Calculated properties

crystal & symmetry & functional & remark & result \\
\hline
K₂MnCl₆ & Fm-3m & PBEsol & - & maximum local spin moment 2.839 μB; MCA energy (positive for easy-axis anisotropy) 0.000 meV atom⁻¹; uniaxial magnetocrystalline anisotropy constant K_u (positive for easy axis) 0.000 MJ/m³; orbital moment m_orb of the most strongly magnetic element 0.000 μB \\
Sr₂MnRh₄Sb₃ & P-4m2 & PBEsol & not the ground state & bulk modulus B_0 108 GPa \\